Calculated properties

r2SCAN+rVV10 gives PbCd₂Cl₆ (No. 162) a mass density of 4.42 g/cm3, an energy relative to the most stable decomposition products of 25 meV atom⁻¹ and an atomisation energy per atom of 2.93 eV/atom.

DFT-r2SCAN predicts that Y₃ScO₆ (No. 206) has a mass density of 4.79 g/cm3, an energy relative to the most stable decomposition products of 29 meV atom⁻¹ and an atomisation energy per atom of 7.19 eV/atom.

DFT-r2SCAN gives ordered ZnSe₀.₂₅S₀.₇₅ (No. 160) a mass density of 4.46 g/cm3, an energy relative to the most stable decomposition products of 10 meV atom⁻¹ and an atomisation energy per atom of 3.10 eV/atom.

DFT-r2SCAN predicts that monoclinic FeAsO4 (P21/c) has a mass density of 4.30 g/cm3, an energy relative to the most stable decomposition products of -26 meV atom⁻¹ and an atomisation energy per atom of 4.61 eV/atom. Experiment gives it a density of 4.32 g/cm³ (monoclinic, single crystal, specific gravity).

DFT-r2SCAN gives Y₅Sb₄ (No. 87) a mass density of 5.39 g/cm3, an energy relative to the most stable decomposition products of 119 meV atom⁻¹, an atomisation energy per atom of 4.57 eV/atom and a N(E_F) of 0.32 per eV per atom.

DFT-r2SCAN gives ordered ZnSn₀.₅Si₀.₅As₂ (No. 82) a mass density of 5.14 g/cm3, an energy relative to the most stable decomposition products of 7 meV atom⁻¹ and an atomisation energy per atom of 3.06 eV/atom.

r2SCAN+rVV10 predicts that Ba4Bi2O (I4/mmm) has a mass density of 6.33 g/cm3, an energy relative to the most stable decomposition products of -56 meV atom⁻¹ and an atomisation energy per atom of 4.13 eV/atom.

DFT-r2SCAN gives BaCaSn (No. 62) a mass density of 4.30 g/cm3, an energy relative to the most stable decomposition products of -58 meV atom⁻¹ and an atomisation energy per atom of 3.29 eV/atom.

DFT-r2SCAN gives Ti₂Zn₂In (No. 139) a mass density of 6.82 g/cm3, an energy relative to the most stable decomposition products of 41 meV atom⁻¹, an atomisation energy per atom of 3.18 eV/atom and a N(E_F) of 0.24 per eV per atom.

r2SCAN+U predicts that LiNi3O4 (C2/m) has a mass density of 5.81 g/cm3 and an energy relative to the most stable decomposition products of 7 meV atom⁻¹.

r2SCAN+U gives Cu₃Co₃Te₂O₁₂ (No. 148) a mass density of 6.14 g/cm3 and an energy relative to the most stable decomposition products of -6 meV atom⁻¹.

DFT-r2SCAN gives BaAuO₂ (No. 12) a mass density of 8.42 g/cm3, an energy relative to the most stable decomposition products of 54 meV atom⁻¹ and an atomisation energy per atom of 4.42 eV/atom.